DFT results

Pb2TiSnO6 (Pmm2, No. 25) by GGA-PBE => enthalpy of formation -1.82 eV/atom
ordered Mg0.5Zn0.5Br2, two-dimensional crystal by r2SCAN meta-GGA => enthalpy of formation -1.45 eV/atom
ordered PtGe0.125Si0.875 (Cm, No. 8) by RPBE (remark: doubtful: it includes the strain energy of another functional's geometry) => enthalpy of formation -0.59 eV/atom
ordered Ba0.5Sr0.5Zr0.5Hf0.5O3 (F-43m, No. 216) by GGA-PBEsol => enthalpy of formation -3.44 eV/atom
Ca2TiPbO6 (Fm-3m) by MACE-MPA-0 (machine-learned potential) => enthalpy of formation -2.41 eV/atom
Sn3ZrSe8 (P-3m1) by MACE-MPA-0+D3(BJ) (machine-learned potential) => enthalpy of formation -0.65 eV/atom
Pb2ZrNbO6 (P4/mmm, No. 123) by SevenNet-0 (machine-learned potential) => enthalpy of formation -2.18 eV/atom
Rb2PbCl6 (Fm-3m) by GGA-PBEsol => enthalpy of formation -1.36 eV/atom [lab value: formation enthalpy -1293 kJ/mol (single crystal, 298 K)]
YSc2In2N5 (Cmcm, No. 63) by r2SCAN meta-GGA => enthalpy of formation -1.21 eV/atom
NaTaSO2 (P4/mmm) by DFT-LDA => enthalpy of formation -2.30 eV/atom
ordered NaO3Br0.5Cl0.5 (Cm, No. 8) by GGA-PBE => enthalpy of formation -0.64 eV/atom
SnSi7C8 (R3m) by GGA-PBE => enthalpy of formation -0.06 eV/atom